Computed values

Q: What does r2SCAN+rVV10 on r2SCAN geometries give for cleavage through a sheet of Bi on Si sites in the (100) plane of Si (Fd-3m) (1.69 Bi per nm² or 1 per 4 primitive cells of the plane, neutral cell, cut between atomic planes 1.36 Å apart) (remark: not checked against measurements)?
A: The W_sep(with Bi) − W_sep(pure) per Bi atom for rigid cleavage is -3.74 eV, the ideal cleavage strength (rigid separation, estimated at the opening where the r2SCAN stress peaks) is 29.4 GPa and the peak traction change Δσ_max/σ_max,0 relative to the pure crystal (estimated at the r²SCAN peak opening) is -13.2 %.